Calculated properties

When a two-dimensional (2D) nanosheet of cadmium dichloride [R-3m, #166] (1 layer) is calculated with rev-vdW-DF2 (remark: doubtful), the directional harmonic mean hole mass ⟨1/mh*⟩⁻¹ is 1.085 m0.
When Sc3Al2N5 [C2/m, #12] is calculated with GGA-PBE (remark: without LO-TO splitting), the highest-frequency Γ mode without LO–TO splitting is 629 cm-1.
When Na2Sb2TeSe3 [Pm, #6] is calculated with GGA-PBEsol, the electron band mass is 0.15 m0.
When sulfur on the antimony site (S_Sb) in Ga3As2Sb [P3m1, #156] (1 in 4) is calculated with r²SCAN, the lattice constant a is 4.114 Å, the lattice parameter c is 9.996 Å, the avg. dopant–NN distance (4 neighbors) is 2.500 Å and the volume change per atom is -1.558 %.